Task: estimate the r2SCAN+rVV10 result for CuP4S3Br (P-1, No. 2).
Answer: mean atomic volume 23 Å³/atom

Q: What does PBEsol+DMFT at 600 K, paramagnetic give for tetragonal tungsten bronze Ba3Nb5O15?
A: The DMFT mass enhancement 1/Z is 1.08, the Sommerfeld constant per formula unit calculated within DMFT is 8.0 mJ/(mol K²), the DMFT local moment μ_loc (instantaneous) is 1.378 μB, the long-time local moment from DMFT is 0.10 μB and the charge gap of the paramagnetic DMFT solution is 0.0 eV.

Q: What does GGA-PBEsol give for ordered Zr0.25Ti0.75N (Cmmm, No. 65)?
A: The mean atomic volume is 10 Å³/atom.

Q: What does derived from r2SCAN and from the RPA on formation and cohesion (on r2SCAN's orbitals) give for BaGa(BO3)F2 (P63/m, No. 176)?
A: The ΔEf(RPA) − ΔEf(DFT) is -0.003 eV per atom.

Task: estimate the r2SCANh result for RbCu2S3 (Cmcm, No. 63).
Answer: crystal density 3.90 g/cm^3 and energy relative to the most stable decomposition products 27 meV/atom

Task: estimate the r2SCAN meta-GGA result for the (100) surface of orthorhombic CaCl2 (Pnnm) (remark: perhaps lowered by a distortion).
Answer: γ_surf 0.3 J/m²

Q: What does r2SCAN meta-GGA give for Sr2Pt2Ge (C2/c, No. 15)?
A: The incompressibility is 74 GPa.

Task: estimate the r2SCAN meta-GGA result for a (01-12) slab of Co2CuGe2 (P3m1, No. 156).
Answer: γ_surf 1.4 J/m²

Task: estimate the r2SCAN meta-GGA result for CrTi3S6 (R-3).
Answer: formation energy -1.5 eV per atom

Task: estimate the r2SCANh result for LuInO3 (Ibca, No. 73).
Answer: mean atomic volume 13 Å³/atom

Task: estimate the r2SCAN meta-GGA result for Mg4HgO5 (C2/m).
Answer: mean atomic volume 10 Å³/atom

Q: What does r2SCAN+DMFT at 600 K with a fixed double counting give for VCr2C2 (Cmcm, No. 63)?
A: The magnetic-ion contribution to the states at the poorer edge of the DMFT gap (0 if there is no gap or a wide band sets it) is 0.00 %.

Task: estimate the r2SCAN meta-GGA result for HfTi5N5 (Cm, No. 8).
Answer: formation energy -1.8 eV per atom

Q: What does r2SCAN+U give for Ag2Mn3(P2O7)2 (P-1)?
A: The net magnetic moment μ is 0.0 μB per atom.

Q: What does r2SCAN meta-GGA give for WOsBe (Ima2)?
A: The incompressibility is 317 GPa.

Q: What does HSE06 with spin-orbit coupling give for BaAgAs (P63/mmc, No. 194)?
A: The theoretical electronic band gap is 0.5 eV.